First-principles data

At the r²SCAN+rVV10 level, the reaction 1/2 H2(g) → H(surface) on initially bare Mo(110), after adsorbing 10.7 H per nm² (0.84 nm² cell) (remark: this method missed its lab check) shows an average reaction energy from zero to this coverage of -0.82 eV and an average reaction energy from 7.2 per nm² to this coverage of -0.79 eV.
According to LAK on r²SCAN geometries, an O atom (bonded to 1 In, 1 Ga and 1 Zn; 3.90 Å from the defect) at interstitial H (charge +1; as a hydroxyl; nearest metals Ga at 2.4 Å, Zn at 2.5 Å, In at 2.9 Å, Zn at 2.9 Å and Zn at 3.0 Å) in low-density amorphous InGaZnO4 (5.24 g/cm³) (remark: such values missed their lab check; a learned potential made the glass; includes a lasting rearrangement of the glass) has a ¹⁷O quadrupolar coupling constant C_Q of 2.87 MHz.
According to PBE0-D3(BJ)/SMD//B3LYP-D4, the aqueous cleavage of the Ge-Ge bond of GeH2F-GeH3 (a cluster model of germanium) by F⁻ (3 further explicit waters, etchant at 1 mol/L, direct path with no adduct) (remark: this method missed its lab check) has a Gibbs free energy of association of the separated reactants into the reactant complex at 25 °C of 38.4 kJ/mol, a Gibbs energy of the first transition state relative to the separated reactants (Ge-F forms, Ge-O forms and Ge-Ge breaks, 25 °C) of 130.7 kJ/mol, a Gibbs free energy of the intermediate (bond cleaved, new group on the central atom) relative to the separated reactants at 25 °C of 120.5 kJ/mol, a Gibbs free energy of the second transition state (H transfer) relative to the separated reactants at 25 °C of 126.9 kJ/mol and a Gibbs free energy of the product complex relative to the separated reactants at 25 °C of 27.3 kJ/mol.
According to HSE06 (partly with r²SCAN force constants) + T-matrix and Boltzmann transport, F on As's site in zinc-blende AlAs (F-43m) (charge +2, F relaxed off the site, no free-carrier scattering) (remark: the same calculation in r2SCAN missed its lab check on dopants that give free carriers; the defect's scattering is probably a little low) has a defect concentration nd that lowers κL by 10% at 300 K of 1.9e+18 cm⁻³ and a defect concentration nd that lowers κL by 50% at 300 K of 2.3e+19 cm⁻³.
According to r²SCAN-D4/SMD//B3LYP-D4 with no outer waters, the aqueous conversion of [VO2F2]⁻ (tetrahedral, singlet) to [VO2F2(H2O)2]⁻ (octahedral, singlet) (balanced with H2O(l)) (remark: not checked against measurements) has a standard Gibbs energy difference (products − reactants) at 25 °C of 29.6 kJ/mol.
At the rev-vdW-DF2 level, CH3CCHC(CH2)O(a) → CH3CCHCCH2(a) + O(a) on the Al-terminated (001) face of θ-CuAl2 (remark: not checked against measurements) shows a reaction energy for separately adsorbed reactants and products of -1.23 eV.
According to HSE, one added water molecule (whole or as two hydroxyls) in amorphous In-Zn oxide (In:Zn = 1:3) (remark: a learned potential made the glass; not checked against measurements, and a related check on crystals missed; the sites that gave a value needn't be typical) has a standard deviation over sites beside voids of the energy as two hydroxyls less that as the whole molecule of 0.24 eV.
According to r²SCAN ΔSCF on HSE06 geometries, an O atom (bonded to 1 Ga at 1.81 Å, 1 Zn at 1.87 Å and 1 In at 2.15 Å; 4.9 Å from the defect's centre; 1.8 Å into the amorphous In3GaZn2O8 from the interface) at an O vacancy (charge 0; 0.1 Å into the amorphous In3GaZn2O8 from the interface) in a stack of a-Al2O3/a-In3GaZn2O8 stack (remark: atoms' shifts narrowly missed their lab check; one small model of the interface; not converged with the cell's size) has an O 1s BE shift (reference: mean peak position inside the amorphous In3GaZn2O8, defect absent) of -0.73 eV.
At the RPBE//rev-vdW-DF2 level, the elementary step CH3O* + * → HCHO* + H* on RuAl(100) with Al termination (remark: a structure isn't fully relaxed) shows a barrier height from the adsorbed reactant to the transition state of 1.39 eV.
At the RPBE ΔSCF on r²SCAN+rVV10 geometries level, a Si atom (in C6H14NSi; bonded to N, and to 3 Ir of the surface) of reacted SiH3(NiPr2) (split into C6H14NSi (on Ir) and 3 × H (on Ir)) on bare Ir(111) (coverage 0.98 per nm²) (remark: not checked against measurements; other products may be lower) shows a Si 2p3/2 XPS chemical shift vs. Si bonded to 3 H and N in the free SiH3(NiPr2) molecule, corrected by adding the work function of the surface without the adsorbate of -1.25 eV.
At the PBEsol + Boltzmann transport with a constant relaxation time level, Cs-I (relaxed using the r2SCAN functional) (remark: the same calculation in r2SCAN missed its lab check on Hall coefficients for a constant mean free path) shows a low-field Hall coefficient R0 at T = 295 K of -6.98 ×10⁻¹⁰ m³/C.
At the LC-ωPBE-D3(BJ)/SMD//B3LYP-D4 with no outer waters level, the reaction [Ag(H2O)5]⁺ + NH2OH ⇌ [Ag(NH2OH)(H2O)3]⁺ + 2 H2O in water (ligand, in any protonation state: hydroxylamine) (remark: the same calculation in ωB97M-V/SMD missed its lab check; the method's mean absolute error on like measurements is 8.8 log units; a structure keeps a stray imaginary mode) shows a log K for binding at 25 °C of 6.0.
At the transition-state theory on r²SCAN+rVV10 level, the reaction C4H7O2* + H* → C3H8 + CO2* at a full inhibitor layer of butanoic acid (bound by nPrCOOH + NH2* → C4H7O2* + NH3; 4.3 per nm²) on amorphous Si3N4, surface groups: 4.3 NH2/nm² + 4.3 NH/nm² (A = 1.16 nm² per cell) (remark: this method missed its lab check on layers' densities and losses; its edge-sharing tetrahedra may be unusually reactive; one patch of a glass that a learned potential made; the slab has a lower form) shows a forward Arrhenius activation energy at 250 °C of 3.49 eV, a log10 of the forward Arrhenius prefactor in s⁻¹ at 250 °C of 13.3, a log10 of the first-order rate constant of the forward reaction in s⁻¹ at 250 °C of -20.3 and a log10 of the rate constant of the reverse reaction in s⁻¹ at 250 °C of -19.4.
At the r²SCAN level, F bound to the Si vacancy in RuSi (ruthenium silicide) (No. 221) (F coordinated by 8 Ru and 6 Si, vacancy formation energy included, F from HF releasing H2, removed Si referenced to elemental Si) (remark: not checked against measurements) shows an E_sol (no ZPE) of 2.62 eV and a heat of solution with zero-point correction of 2.54 eV.
According to r²SCAN, an O vacancy near the interface of amorphous SiO2 on amorphous InGaZnO4 (model 2) (1.8 Å into the amorphous SiO2 from interface 1, total charge 0, reaction: Si-Si + HCl → Si-Cl + H-Si) (remark: one path at one site in one model; may include a change elsewhere in the stack; not checked against measurements) has a forward energy barrier of 0.33 eV, a backward barrier of 3.57 eV and a ΔE = E_final − E_initial of -3.24 eV.
At the ωB97M-V/SMD//B3LYP-D4 with no outer waters level, the solution-phase exchange [Si(C2O4)(OH)3]⁻ + C2H2O4 ⇄ [Si(C2O4)2(OH)(H2O)]⁻ + H2O (solvent: water) (ligand, in any protonation state: oxalate) (remark: not checked against measurements, and ωB97M-V/SMD's mean absolute error on binding constants is 8.1 log units) shows a log Keq at 25 °C of 3.7 and a ΔrG⦵(25 °C) of -21.0 kJ/mol.
According to PBEsol on r²SCAN geometries, slip by 1/2[1-10] on the (110) plane in TiC (titanium carbide) (No. 225) (εzz = +3% (z ∥ plane normal), enthalpy at the corresponding fixed σzz) (remark: not checked against measurements) has a γ_usf with in-plane atomic positions held fixed and relaxation along the plane normal of 2006 mJ/m².
At the LDA level, Mg-doped wurtzite ZnO with Mg on 33.3% of cation sites (zero stress, one Zn32Mg16O48 special quasirandom structure (SQS)) (remark: not checked against measurements) shows a lattice parameter a of 3.205 Å and a cell parameter c of 5.118 Å.
According to ωB97M-V without VV10//ωB97X-D3(BJ), gaseous Si(NEt2)(OMe)3 (name: (diethylamino)trimethoxysilane) (remark: not checked against measurements) has an isotropic static electronic polarizability of 19.2 Å^3.
According to PBEsol ΔSCF on r²SCAN+rVV10 geometries, an Al atom (in CH4AlO; bonded to O and C, and to 2 O of the surface) of the adsorbed product of the step O-AlMe2* + H2O → O-AlMe(OH)* + CH4 (earlier: AlMe3 monomer binds at O-H and loses Me as CH4) on (101) surface of α-cristobalite SiO2 with a single-silanol density of 4.9 nm⁻² (coverage 0.61 × 10¹⁴ cm⁻²) (remark: not checked against measurements; the product may have lower forms) has an Al 2p3/2 binding energy shift relative to Al bonded to 3 C in gas-phase trimethylaluminum of 0.19 eV.
According to r²SCAN on r²SCAN+rVV10 geometries, an O atom (bonded to P) of gaseous phosphoryl chloride (POCl3) (isolated, in vacuum) has a ground-state q_Bader(O) of -1.37 e and a Bader atomic charge q(O) in the core-hole final state, hole charge counted of -0.77 e.
According to r²SCAN with HSE06 band edges, an interstitial titanium atom in B4C (No. 8) (remark: a lower state may be missing) has a lowest stable charge state of -2 e.
At the r²SCAN-D4/SMD//B3LYP-D4 level, the aqueous reaction H3PO4 + Ga(OH)2(OGaF2(H2O))(H2O) → P(O)(OH)2(OGaF2(H2O)) + Ga(OH)3(H2O) (purely implicit solvation in pure water, undissociated molecules at 1 M) (remark: checked against only a few measurements) shows a ΔG of reaction (25 °C) of 11.6 kJ/mol.
At the r²SCAN+rVV10 level, an unsupported monoclinic θ-Al2O3(010) film (C2/m, 9 cation layers) (bare slab, Miller indices for a 11.8 × 2.9 × 5.6 Å cell) (remark: not checked against measurements) shows an ECN of cation layer 1 from each surface, averaged over the two sides of 3.7, an ECN of cation layer 2 from each surface, averaged over the two sides of 4.3, an ECN of cation layer 3 from each surface, averaged over the two sides of 4.8, an ECN of cation layer 4 from each surface, averaged over the two sides of 4.9 and an ECN of cation layer 5 from each surface, averaged over the two sides of 4.9.
According to rev-vdW-DF2, N2* → 2 N* on Si-terminated tetragonal MoSi2(112) (remark: this method missed its lab check; the surface itself rearranges) has a barrier height from the adsorbed reactant to the transition state of 1.03 eV and a transition-state energy relative to the gas-phase reactant of 0.91 eV.
According to dielectric-dependent range-separated hybrid r²SCAN, Cl on O's site in free-standing monolayer BiOCl has a stable charge state at midgap Fermi level of 1 e, a maximum stable defect charge q_max of 1 e and a most negative stable charge state of -1 e.
According to optB88-vdW//r²SCAN+rVV10, the reaction Ru(chd)(CO)3 → Ru(chd)(CO)2* + CO* (Ru(chd)(CO)3 = tricarbonyl(1,3-cyclohexadiene)ruthenium) at a full inhibitor layer of butanethiol (bound by BuSH → C4H9S* + ½ H2; 5.6 per nm²) on bare TiN(100) slab (A = 1.78 nm² per cell) (remark: not checked against measurements; from a constrained structure, not a true saddle; the reference layer relaxed to a lower form) has a ΔE‡ relative to the separated reactants of 6.35 eV and a shift of the transition-state energy by the inhibitor, inhibited less uninhibited surface, each at its best site of 7.09 eV.
According to scalar-relativistic MP2, a single gas-phase pair of neutral V and Pb atoms (lowest state identified, atoms colliding head-on, vs. initial relative kinetic energy) (remark: not checked against measurements) has a turning-point distance for a collision energy of 300 eV of 0.893 Å, a turning-point distance for a collision energy of 1000 eV of 0.654 Å and a turning-point distance for a collision energy of 3000 eV of 0.4686 Å.
According to r²SCAN+rVV10, a slab model of the monoclinic ZrO2 (111) surface (P21/c, free-standing, 5 cation layers) (H2O coverage of 5 per 49 Å² on each side) (remark: this method missed its lab check) has a surface energy σ (mean of both faces, relative to the crystal and free H2O at 0 K) of -0.44 J/m2 and an average adsorption energy E_ads per H2O molecule, referenced to the clean slab (negative if favourable) of -1.237 eV.
According to LDA, antipolar orthorhombic (Pbca) ZrO2 with In on 12.5% of the cation sites and Nb on 12.5% of the cation sites (stress-free, one quasi-random Zr24In4Nb4O64 cell) (remark: not checked against measurements) has an energy difference from the polar Pca2_1 phase, E − E(Pca2_1) of -12.3 meV per formula unit.
At the r²SCAN+rVV10//rev-vdW-DF2 level, the elementary step CH3C(CH3)NCH* + * → CH3C(CH2)NCH* + H* on CoSi2(111) with Si termination (remark: the same calculation in rev-vdW-DF2 missed its lab check) shows a barrier height from the adsorbed reactant to the transition state of 1.04 eV.
According to ωB97X-D3(BJ), gaseous InF3⁺ (doublet, cation of: indium trifluoride) has an ω_harm (mode 1 of 6, numbered by increasing wavenumber) of 52 cm^-1, an ω_harm (mode 2 of 6, numbered by increasing wavenumber) of 120 cm^-1, an ω_harm (mode 3 of 6, numbered by increasing wavenumber) of 313 cm^-1, an ω_harm (mode 4 of 6, numbered by increasing wavenumber) of 342 cm^-1, an ω_harm (mode 5 of 6, numbered by increasing wavenumber) of 577 cm^-1 and an ω_harm (mode 6 of 6, numbered by increasing wavenumber) of 733 cm^-1.